{"compound": "Ni3Ge", "space_group": "Pmmn, No. 59", "system": "spin-orbit: if heavy", "method": "r2SCAN meta-GGA", "electrical resistivity of a square nanowire 8 nm wide at 300 K (r2SCAN, with any SOC correction) [μΩ cm]": 17.0}
{"compound": "Ca", "space_group": "Im-3m, No. 229", "method": "r2SCAN meta-GGA", "electrical resistivity of a square nanowire 8 nm wide at 300 K (r2SCAN, with any SOC correction) [μΩ cm]": 26.6, "electron Drude lifetime τ_D at T = 300 K from r2SCAN, with spin–orbit correction if any [fs]": 22.7, "phonon-limited resistivity at 77 K from the Ziman formula (r2SCAN, including any spin-orbit correction) [μΩ cm]": 1.94, "plasma energy ħω_p calculated with r2SCAN, including any SOC shift [eV]": 4.88, "temperature coefficient of the phonon-limited resistivity at 300 K (r2SCAN, with any spin-orbit correction) [% per K]": 0.343, "maximum-to-minimum directional resistivity ratio from r2SCAN with any spin-orbit coupling correction": 1.00}